{"formula": "CrFeNi8", "sg": "P4/m, #83", "case": "1 + 1 superlattice", "xc": "GGA-PBEsol", "remark": "doubtful", "theoretical band gap [eV]": 0.00}
{"formula": "La2FeRuGe2", "sg": "P-4m2", "case": "1 + 1 superlattice", "xc": "HSE", "theoretical band gap [eV]": 0.00}